We ran PBEsol on AuIn2 (space group Fm-3m) (+1% biaxial strain in the (001) plane, other dimensions held) and found that its ⟨d<sub>NN</sub>⟩ is 2.843 Å, its shortest Au–neighbor distance in the first coordination shell is 2.843 Å and its d<sub>max</sub> from Au to its first coordination shell is 2.843 Å.
We ran PET-OMat-S (machine-learned potential) on Ta<sub>5</sub>MoN<sub>6</sub> (space group P-6m2) and found that its bulk modulus B<sub>0</sub> is 343 GPa.